Simulation summary

BaLa2PdO5 (space group P4/mbm) was studied in r2SCAN, where its dimensionless Fröhlich hole–phonon coupling constant equals 6.08 and its mean longitudinal optical phonon energy equals 46 meV.
Within r²SCAN+rVV10 and r²SCAN, SrCaSb (space group I4/mmm) is found to have a dimensionless Fröhlich hole–phonon coupling constant of 1.09, an Eb (hole polaron) of 20 meV, a hole effective mass including the polaron correction of 1.8 m_e and a mean longitudinal optical phonon energy of 18 meV.
Ba2SiSe4 (space group P21/m) was studied in r²SCAN+rVV10 and r²SCAN, where its dimensionless Fröhlich hole–phonon coupling constant equals 3.15, its Eb (hole polaron) equals 59 meV and its mean longitudinal optical phonon energy equals 17 meV.
Within r2SCAN, Mg2PdO4 (space group Cmmm) is found to have a dimensionless Fröhlich hole–phonon coupling constant of 2.08, an Eb (hole polaron) of 150 meV, a hole effective mass including the polaron correction of 3.0 m_e and a mean longitudinal optical phonon energy of 70 meV.